Simulation summary

Within rev-vdW-DF2, a two-dimensional (2D) nanosheet of ordered GeSe0.5Te0.5 (+2% equibiaxial in-plane strain) is found to have an ionization energy of 4.7 eV.